Calculations on the TS of the addition channel leading to MoH(BH₂O)F₄ in the gas-phase reaction of MoOF₄ with BH₃ (singlet pathway, elementary step 1 of 2) with ωB97X-D3(BJ) yield a B-H distance (bond that the reaction breaks) of 1.22 Å, a B-H Mayer bond order (bond that the reaction breaks) of 0.84, a Mo-H distance (bond that the reaction forms) of 2.50 Å, a Mo-H Mayer bond order (bond that the reaction forms) of 0.15, a B-O distance (bond that the reaction forms) of 1.87 Å and a B-O Mayer bond order (bond that the reaction forms) of 0.33. With PBE0-D3(BJ), we obtain for gaseous [BH2(OH)]2 a B-H distance (centre to ligand) of 1.200 Å, a B-O distance (centre to ligand) of 1.555 Å, an intrinsic atomic orbital charge on the central B of 0.09 e, a Bader charge on the central B of 2.06 e and a distance between the two central atoms of 2.187 Å. Calculations on gaseous [BH2(OEt)]2 with PBE0-D3(BJ) yield a B-H distance (centre to ligand) of 1.205 Å, a B-O distance (centre to ligand) of 1.539 Å, an intrinsic atomic orbital charge on the central B of 0.07 e, a Bader charge on the central B of 2.06 e and a distance between the two central atoms of 2.177 Å. Calculations on the transition state of the gas-phase addition WOCl4 + BH3 → WH(BH2O)Cl4 (singlet path, step 1 of 2) with ωB97X-D3(BJ) yield a B-H distance (bond that the reaction breaks) of 1.21 Å, a B-H Mayer bond order (bond that the reaction breaks) of 0.90, a W-H distance (bond that the reaction forms) of 2.80 Å, a W-H Mayer bond order (bond that the reaction forms) of 0.08, a B-O distance (bond that the reaction forms) of 1.85 Å and a B-O Mayer bond order (bond that the reaction forms) of 0.36. With ωB97X-D3(BJ), we obtain for an intermediate of the gas-phase addition OsO4 + BH3 → OsH(O)3(BH2O) (singlet, with both the old and the new bonds) a B-H distance (bond that the reaction breaks) of 1.30 Å, a B-H Mayer bond order (bond that the reaction breaks) of 0.64, a Os-H distance (bond that the reaction forms) of 1.96 Å, a Os-H Mayer bond order (bond that the reaction forms) of 0.28, a B-O distance (bond that the reaction forms) of 1.54 Å and a B-O Mayer bond order (bond that the reaction forms) of 0.68. With PBE0-D3(BJ), we obtain for gaseous BH2(OEt) a B-H distance (centre to ligand) of 1.196 Å, a B-O distance (centre to ligand) of 1.338 Å, an intrinsic atomic orbital charge on the central B of 0.15 e and a Bader charge on the central B of 2.05 e. With ωB97X-D3(BJ), we obtain for gaseous BH(NMe2)2⁺ (doublet, cation of: bis(dimethylamino)borane) a B-H distance (center to ligand) of 1.190 Å, a shortest B-N distance (center to ligand) of 1.420 Å, a longest B-N distance (center to ligand) of 1.435 Å, a smallest H-B-N angle of 118 degrees, a largest H-B-N angle of 119 degrees and a N-B-N angle of 124 degrees. Calculations on gaseous BH2F (name: fluoroborane) with ωB97X-D3(BJ) yield a B-H distance (center to ligand) of 1.198 Å, a B-F distance of 1.325 Å, a F-B-H angle of 118 degrees and a H-B-H angle of 125 degrees. With ωB97X-D3(BJ), we obtain for gas-phase ligand exchange between RuCl₄ and BH₃ to form RuHCl₃ and BH₂Cl a B-H distance (reacting bond in the second reactant) of 1.20 Å, a B-H Mayer bond order (reacting bond in the second reactant) of 0.98 and a Hirshfeld charge on the B in the second reactant of 0.18 e. With PBE0-D3(BJ), we obtain for gaseous BH2 a B-H distance (centre to ligand) of 1.191 Å, an intrinsic atomic orbital charge on the central B of -0.07 e and a Bader charge on the central B of 1.27 e. Calculations on gaseous BH(NMe2)2 with PBE0-D3(BJ) yield a B-H distance (centre to ligand) of 1.202 Å, a B-N distance (centre to ligand) of 1.416 Å, an intrinsic atomic orbital charge on the central B of 0.15 e and a Bader charge on the central B of 2.11 e. With ωB97X-D3(BJ), we obtain for gaseous BH(NH2)⁻ (singlet, anion of: amidohydridoboron) (remark: more diffuse functions might bind the anion more; the ion is at best metastable) a B-H distance (center to ligand) of 1.244 Å, a B-N distance of 1.436 Å and a H-B-N angle of 107 degrees. With ωB97X-D3(BJ), we obtain for gaseous BH(CO)⁻ (doublet, anion of: carbonylhydridoboron) a B-H distance of 1.180 Å, a B-C distance of 1.370 Å and a C-B-H angle of 179 degrees. Calculations on gaseous BH3(thf) (thf: tetrahydrofuran) with PBE0-D3(BJ) yield a B-H distance (centre to ligand) of 1.207 Å, a B-O distance (centre to ligand) of 1.613 Å, an intrinsic atomic orbital charge on the central B of -0.33 e and a Bader charge on the central B of 1.88 e. With ωB97X-D3(BJ), we obtain for gaseous BH(OH)⁺ (singlet, cation of: hydrido(hydroxo)boron) a B-H distance (center to ligand) of 1.175 Å, a B-O distance of 1.217 Å and a H-B-O angle of 180 degrees. With PBE0-D3(BJ), we obtain for gaseous BH3(CO) a B-H distance (centre to ligand) of 1.208 Å, a B-C distance (centre to ligand) of 1.511 Å, an intrinsic atomic orbital charge on the central B of -0.60 e and a Bader charge on the central B of 1.75 e. With PBE0-D3(BJ), we obtain for gaseous BH2Ph a B-H distance (centre to ligand) of 1.197 Å, a B-C distance (centre to ligand) of 1.531 Å, an intrinsic atomic orbital charge on the central B of 0.00 e and a Bader charge on the central B of 1.93 e. Calculations on gaseous BH3(NH3) (name: amminetrihydridoboron) with ωB97X-D3(BJ) yield a B-H distance (center to ligand) of 1.213 Å, a B-N distance of 1.658 Å, a H-B-H angle of 114 degrees and a H-B-N angle of 105 degrees. With ωB97X-V, we obtain for the TS of the addition channel leading to RuH(O)₃(BH₂O) in the gas-phase reaction of RuO₄ with BH₃ (singlet pathway, elementary step 2 of 2) (remark: spin-contaminated) a B-H distance (bond that the reaction breaks) of 1.50 Å, a B-H Mayer bond order (bond that the reaction breaks) of 0.29, a Ru-H distance (bond that the reaction forms) of 1.73 Å, a Ru-H Mayer bond order (bond that the reaction forms) of 0.55, a B-O distance (bond that the reaction forms) of 1.43 Å and a B-O Mayer bond order (bond that the reaction forms) of 0.94. Calculations on gaseous BH2(NH3)⁺ (singlet, cation of: amminedihydridoboron) with ωB97X-D3(BJ) yield a B-H distance (center to ligand) of 1.181 Å, a B-N distance of 1.555 Å, a H-B-H angle of 129 degrees, a smallest H-B-N angle of 115 degrees and a largest H-B-N angle of 116 degrees. Calculations on the pre-reaction complex of the gas-phase addition WO₂Cl₂ + BH₃ → WH(O)(BH₂O)Cl₂ (2S+1 = 1) with ωB97X-D3(BJ) yield a B-H distance (bond that the reaction breaks) of 1.21 Å, a B-H Mayer bond order (bond that the reaction breaks) of 0.96, a W-H distance (bond that the reaction forms) of 3.31 Å, a W-H Mayer bond order (bond that the reaction forms) of 0.00, a B-O distance (bond that the reaction forms) of 1.69 Å and a B-O Mayer bond order (bond that the reaction forms) of 0.45. Calculations on gaseous BHBr2⁺ (doublet, cation of: dibromoborane) with ωB97X-D3(BJ) yield a B-H distance of 1.176 Å, a B-Br distance (center to ligand) of 1.900 Å, a Br-B-Br angle of 97 degrees and a Br-B-H angle of 132 degrees. With ωB97X-D3(BJ), we obtain for gaseous BH2(CF3)⁻ (doublet, anion of: (trifluoromethyl)borane) a B-H distance (center to ligand) of 1.207 Å, a B-C distance of 1.590 Å, a C-B-H angle of 117 degrees and a H-B-H angle of 122 degrees. With ωB97X-D3(BJ), we obtain for gaseous BH(NMe3)⁺ (doublet, cation of: hydrido(trimethylamine)boron) a B-H distance (center to ligand) of 1.192 Å, a B-N distance of 1.514 Å and a H-B-N angle of 121 degrees.